First-principles data

At the SG4 level, the (11$\bar{2}$0) facet of rhombohedral Ag$_6$O$_6$Te (R$\bar{3}$) (10.3 Å film) shows an ionization potential (IP) of 4.94 eV.
At the HSE06 level, the (11$\bar{2}$0) facet of trigonal Cd$_3$HgTe$_4$ (P3m1) (6.9 Å film) shows an ionization potential (IP) of 5.85 eV.
At the GAM level, a nanosheet of S$_2$SnZn (remark: doubtful) shows an ionization potential (IP) of 5.89 eV.
According to GGA-PBEsol, the (010) facet of orthorhombic Bi$_2$S$_2$Se (Immm) (5.5 Å film) has an ionization potential (IP) of 5.36 eV.
At the r2SCAN+D3(BJ)-ATM level, the (100) facet of orthorhombic O$_8$TiZr$_3$ (Cmmm) (10.1 Å film) shows an ionization potential (IP) of 7.38 eV.
At the r2SCAN+rVV10 level, the (010) facet of alpha-IrLi$_2$O$_3$ (C2/m) (12.6 Å film) shows an ionization potential (IP) of 5.48 eV.
At the HSE06 level, the (100) facet of orthorhombic Ge$_3$SeSn$_2$Te$_4$ (Imm2) (8.4 Å film) (remark: doubtful) shows an ionization potential (IP) of 4.62 eV.
At the SCAN+rVV10 level, the (010) facet of monoclinic HgMgS$_2$ (Cm) (8.2 Å film) shows an ionization potential (IP) of 6.34 eV.